| Compound | Symmetry | measured | Theory | Energy of formation [eV per atom] |
|---|---|---|---|---|
| Sr(BrO3)2·H2O | C2/c, #15 | formation enthalpy = -1014 kJ/mol for Sr(BrO3)2(H2O) (monoclinic) | r2SCAN meta-GGA | -0.81 |
| hydrogen iodide (HI) | C2/c, #15 | - | r2SCAN+rVV10 | 0.01 |
| MgNi2O4 | Pbcm, #57 | - | r2SCAN+U | -1.53 |
| CsBe2TiF8 | P-1, #2 | - | r2SCAN+U | -3.52 |
| ZnPuF6·3H2O | C2/c, #15 | - | r2SCAN meta-GGA | -2.17 |
| Y4ZnIn | P4/mmm, #123 | - | r2SCAN meta-GGA | -0.33 |
| Er-211 (Er211) | - | - | r2SCAN meta-GGA | -3.05 |
| Nb4S9Br8 | I4mm, #107 | - | r2SCAN+rVV10 | -0.92 |